Computed values

According to LC-ωPBE-D3(BJ)/SMD//B3LYP-D4, the wet-etch step in which aqueous F⁻ breaks the Si-C bond of the SiC or SiCO model cluster Si(CH$_{2}$SiH$_{3}$)$_{2}$(OH)-CH$_{2}$SiH$_{3}$ (with 3 extra explicit water molecules and 1 M etchant, via an associative route) (remark: this method missed its lab check; in ωB97M-V/SMD it lies below a neighboring minimum, so is no barrier from that side) has a Gibbs energy of the first transition state relative to the separated reactants (Si-F forms, 25 °C) of 69.6 kJ/mol.
At the harmonic transition-state theory on r2SCAN+rVV10//rev-vdW-DF2 level, the reaction RhCl(PF3)2* + Zn* → Rh(PF3)2* + ZnCl* on Rh(111) (remark: the same calculation in rev-vdW-DF2 missed its lab check on barriers; the saddle is only one stage's, and another may be higher; DFT didn't follow the whole path; the slab's lower magnetic state isn't used) shows a log10 of the forward rate constant in s⁻¹ (200 °C, per site at unit coverages) of 10.7, a log10 of the forward rate constant in s⁻¹ (300 °C, per site at unit coverages) of 11.1, a log10 of the forward rate constant in s⁻¹ (400 °C, per site at unit coverages) of 11.3 and a log10 of the backward rate constant in s⁻¹ (300 °C, per site at unit coverages) of 11.9.
At the r2SCAN meta-GGA level, interstitial H in amorphous InGaZnO$_{4}$ (cooling rate of 270 × 10¹² K/s) (q = -1, H–Zn = 1.67 Å, H–In = 1.84 Å, nearest O at 2.54 Å from H) (remark: a learned potential made the glass; this method's wavenumbers just missed their lab check) shows a highest harmonic wavenumber of H of 1695 cm-1 and a Bader charge of H of -0.42 e.
According to ωB97M-V//ωB97X-D3(BJ), gaseous CuCp(C2H4) (name: (cyclopentadienyl)(ethylene)copper) (remark: not checked against measurements; the ion is at best metastable) has an anion vertical detachment energy (the anion is rearranged) of 0.74 eV.
At the ωB97M-V//r2SCAN+rVV10 level, the reaction NH2* + MeSO3H → O3SMe* + NH3 (MeSO3H = methanesulfonic acid) on NH$_{2}$/NH-terminated amorphous Si$_{3}$N$_{4}$ (4.3 NH$_{2}$/nm², 4.3 NH/nm²) (cell footprint 1.16 nm²) (remark: r2SCAN+rVV10 missed its lab check on barriers; its edge-sharing tetrahedra may be unusually reactive; one patch of a glass that a learned potential made; the slab has a lower form) shows an activation barrier (from the adsorbed state) of 0.38 eV, a transition-state energy (relative to the separated reactants) of -0.65 eV and a largest barrier from a minimum on the path itself of 0.48 eV.
According to HSE06 (relaxed in HSE06), the Cl-for-O substitution in amorphous In-Zn oxide with 5 In to every 1 Zn (at an O site originally bonded to Zn at 2.04 Å, In at 2.27 Å, In at 2.32 Å, In at 2.43 Å, In at 2.53 Å) (remark: a learned potential made the glass; not checked against measurements; one site in one model) has a transition level below conduction band (+1/-1) of -1.11 eV.
According to ωB97M-V//r2SCAN+rVV10, HfCl4 adsorbed on bare zinc-blende ZnS(110) (coverage 0.82 per nm², intact) (remark: the same calculation in r2SCAN+rVV10 missed its lab check) has an adsorption energy (negative if bound) of -1.39 eV.
At the r2SCAN+rVV10 level, Y-substituted wurtzite Al$_{0.67}$Sc$_{0.33}$N (8.33% cation-site substitution) (zero stress, one Al$_{28}$Sc$_{16}$Y$_{4}$N$_{48}$ special quasirandom structure (SQS), single-domain) shows a clamped-ion piezoelectric constant e33 of -0.49 C/m², an internal-strain part of the piezoelectric constant e33 of 3.09 C/m² and a clamped-ion elastic constant C33 of 345 GPa.
At the scalar-relativistic r2SCAN level, the Xe–Ta pair (neutral atoms, isolated) (lowest state found, referenced to the free atoms) (remark: not checked against measurements) shows an interaction energy (0.4 Å apart) of 8455.9 eV, an interaction energy (0.45 Å apart) of 5840.9 eV, an interaction energy (0.5 Å apart) of 4171.2 eV, an interaction energy (0.6 Å apart) of 2286.3 eV, an interaction energy (0.7 Å apart) of 1311.0 eV and an interaction energy (0.8 Å apart) of 779.4 eV.
At the HSE06 on r2SCAN geometries level, In2O3 (Ia-3) with F on 4.17% of the O sites (1.9×10²¹ cm⁻³) (periodic array of neutral dopants, at the undoped r2SCAN lattice, no spin-orbit coupling) (remark: this method missed its lab check) shows a calculated change in the band gap on doping (between the host-like band edges) of -0.243 eV.
According to RPBE ΔSCF on r2SCAN+rVV10 geometries, a C atom (in C6H6N; bonded to H and 2 C, and to Ru of the surface; C-C 1.43 to 1.44 Å, C-surface Ru 2.49 Å; one of 2 alike) of the adsorbed product of the step aniline → NHPh* + H* (aniline dissociates at a bond to H) on clean Ru(0001) surface (coverage 0.99 × 10¹⁴ cm⁻²) (remark: not checked against measurements; the product may have lower forms) has a core-level C 1s binding-energy shift (relative to C bonded to H and 2 C in gaseous aniline, 1.39 and 1.40 Å from its heavy neighbours, after adding the adsorbate-free surface's work function) of -0.40 eV.
At the ωB97M(2)//PBE0-D3(BJ) level, the gas-phase reaction Si(NC4H8)(OMe)3 → Si(OMe)3 + NC4H8 (NC4H8: pyrrolidino) (remark: not checked against measurements) shows a bond dissociation enthalpy at 298 K of 429.0 kJ/mol.